{"compound": "non-crystalline HfO2 with 6.7 surface OH groups per square nanometer", "system": "diethylzinc adsorbed, supercell area of 1.19 nm²", "method": "transition-state theory on optB88-vdW//r2SCAN+rVV10", "remark": "not checked against measurements; one patch of a glass that a learned potential made", "Arrhenius activation energy of molecular desorption (250 °C) [eV]": 0.91, "log10 of the rate constant of molecular desorption in s⁻¹ (150 °C)": 6.3, "log10 of the rate constant of molecular desorption in s⁻¹ (250 °C)": 8.4, "log10 of the rate constant of molecular desorption in s⁻¹ (350 °C)": 9.8, "log10 of the rate constant of molecular desorption in s⁻¹ (450 °C)": 10.8}
{"compound": "TiN(100) (clean surface)", "system": "bis(ethylcyclopentadienyl)ruthenium adsorbed on a full inhibitor layer of 1,2-ethanedithiol (bound by ethanedithiol → C2H5S2* + ½ H2; 3.4 per nm²), less one molecule per cell,, supercell area of 1.78 nm²", "method": "transition-state theory on r2SCAN+rVV10", "remark": "not checked against measurements; the reference layer relaxed to a lower form; with estimated vibrations", "Arrhenius activation energy of molecular desorption (250 °C) [eV]": 1.13, "log10 of the prefactor of molecular desorption in s⁻¹ (250 °C)": 18.2, "log10 of the rate constant of molecular desorption in s⁻¹ (150 °C)": 4.7, "log10 of the rate constant of molecular desorption in s⁻¹ (250 °C)": 7.3, "log10 of the rate constant of molecular desorption in s⁻¹ (350 °C)": 9.1}
{"compound": "Ru(0001) (clean surface)", "system": "HfCl4 adsorbed on a full inhibitor layer of octylphosphonic acid (bound by OctPO3H2 → PC8H18O3* + ½ H2; 5.7 per nm²), less one molecule per cell,, supercell area of 1.57 nm²", "method": "transition-state theory on rev-vdW-DF2//r2SCAN+rVV10", "remark": "not checked against measurements; the adsorbed precursor has a lower state, perhaps behind a barrier; the reference layer relaxed to a lower form; with estimated vibrations", "Arrhenius activation energy of molecular desorption (250 °C) [eV]": 0.49, "log10 of the rate constant of molecular desorption in s⁻¹ (150 °C)": 10.6, "log10 of the rate constant of molecular desorption in s⁻¹ (250 °C)": 11.8, "log10 of the rate constant of molecular desorption in s⁻¹ (350 °C)": 12.5}
{"compound": "non-crystalline SiO2 with 4.1 surface OH groups per square nanometer", "system": "HfCl4 adsorbed on a full inhibitor layer of benzoic acid (bound by PhCOOH + OH* → C7H5O2* + H2O; 3.4 per nm²), supercell area of 1.45 nm²", "method": "transition-state theory on r2SCAN+rVV10", "remark": "not checked against measurements; one patch of a glass that a learned potential made; the slab has a lower form; with estimated vibrations", "Arrhenius activation energy of molecular desorption (250 °C) [eV]": 1.02, "log10 of the prefactor of molecular desorption in s⁻¹ (250 °C)": 18.0, "log10 of the rate constant of molecular desorption in s⁻¹ (150 °C)": 5.8, "log10 of the rate constant of molecular desorption in s⁻¹ (250 °C)": 8.1, "log10 of the rate constant of molecular desorption in s⁻¹ (350 °C)": 9.7}
{"compound": "W(110) (clean surface)", "system": "MoCl5 adsorbed on a full inhibitor layer of (3-aminopropyl)triethoxysilane (bound by APTES → SiC7H18NO2* + C2H5O*; 1.3 per nm²), less one molecule per cell,, supercell area of 1.48 nm²", "method": "transition-state theory on optB88-vdW//r2SCAN+rVV10", "remark": "not checked against measurements; its electronic state is in doubt; with estimated vibrations", "Arrhenius activation energy of molecular desorption (400 °C) [eV]": 6.43, "log10 of the rate constant of molecular desorption in s⁻¹ (250 °C)": -43.3, "log10 of the rate constant of molecular desorption in s⁻¹ (400 °C)": -29.4, "log10 of the rate constant of molecular desorption in s⁻¹ (550 °C)": -20.7}